Calculated properties

| Formula | Space group | experiment | Method | Result |
|---|---|---|---|---|
| Pb₂ZnWO₆ | R3̄, no. 148 | - | HSE06 | calculated min. direct gap 3.95 eV; theoretical density 9.86 g cm⁻³; E_compound − E_competing phases 85 meV atom⁻¹ |
| YTeI | C2/m, no. 12 | - | HSE06 | calculated min. direct gap 1.75 eV |
| KLaTi₂S₆ | C2/m, no. 12 | - | r2SCAN | calculated min. direct gap 1.55 eV |
| high-pressure clinoenstatite (MgSiO₃) | C2/c, no. 15 | MgSiO3 (enstatite, Pbca): band gap = 8.8 eV (300 K, normal-incidence specular reflectance); MgSiO3 (phase not stated): density = 3.19 g/cm³ (monoclinic) | r2SCAN0 | calculated min. direct gap 8.20 eV; theoretical density 3.36 g cm⁻³ |
| MgCoIO₆ | P312, no. 149 | - | HSE06 | calculated min. direct gap 4.37 eV |
| RuBr₂F₂ | Cmmm, no. 65 | - | HSE06 | calculated min. direct gap 2.32 eV |
| Pd₂BrCl₃ | P1, no. 1 | - | HSE06 | calculated min. direct gap 2.52 eV |
| double perovskite NaLa₂RuO₆ | - | - | r2SCAN | calculated min. direct gap 1.52 eV |